ferroelectric orthorhombic HfO2, F_O-Y_Hf pair, charge +1, spin 1/2, on the O site with 3 Hf at a mean 2.10 Å, about C1 symmetry | PBEsol on HSE06 geometries (remark: the electron may be partly the host's own) | integrated spin density summed over all F sites 0.00 electrons | integrated spin density summed over all Hf sites -0.03 electrons | integrated spin density summed over all O sites 1.03 electrons | integrated spin density summed over all Y sites 0.00 electrons